First-principles data

formula; space group; system; theory; remark; highest zone-center phonon frequency [cm-1]
Sc5GaN6; P2/m, monoclinic; -; MACE-MPA-0 (machine-learned potential); without LO-TO splitting; 640
InGa2N3; P3m1, trigonal; -; SevenNet-l3i5 (machine-learned potential); without LO-TO splitting; 643
ordered Si0.5Ge0.125Sn0.375; Pmm2, orthorhombic; at 0.5 GPa; PET-OMAD-S (machine-learned potential); without LO-TO splitting; 438
MgGeP2O8; C2/m; +2% uniaxial strain along [001]; GGA-PBEsol; without LO-TO splitting; 1216
δ′-dititanium nitride; -; +2% biaxial strain in the (001) plane; GFN1-xTB (tight binding); without LO-TO splitting; 334
Cs2SrSnTe4; I-42m, tetragonal; on the lattice of Rb2SrSnTe4; HSE06 hybrid DFT; without LO-TO splitting; 186
ordered Sn0.5Ge0.5; P3m1, trigonal; -; r2SCAN meta-GGA; without LO-TO splitting; 238
MgZn2O3; P3m1, trigonal; +3% biaxial strain in the (0001) plane; GGA-PBEsol; without LO-TO splitting; 559
Au2CdGeSe2S2; P1, triclinic; -; HSE06 hybrid DFT; without LO-TO splitting; 412
Pt2Pd2Hg; Immm, orthorhombic; -; GGA-PBEsol; without LO-TO splitting; 190
BAl4As4Sb; Imm2; -; GGA-PBEsol; without LO-TO splitting; 552
rhombohedral silver fulminate (AgNCO); -; at 4 GPa; GGA-PBEsol; without LO-TO splitting; 2170
Cd4HgZnSe6; P3m1, trigonal; -; HSE06 hybrid DFT; without LO-TO splitting; 221
Ba2C2Te; C2/m, monoclinic; -; MACE-MPA-0 (machine-learned potential); "doubtful: it relaxed to a cell whose proportions differ from the given one's by over 8%; without LO-TO splitting"; 1771
YAu; Cmcm, orthorhombic; on the lattice of YPd; HSE06 hybrid DFT; without LO-TO splitting; 186
Nb2TaMo3; P2/m, monoclinic; -; SevenNet-0 (machine-learned potential); without LO-TO splitting; 187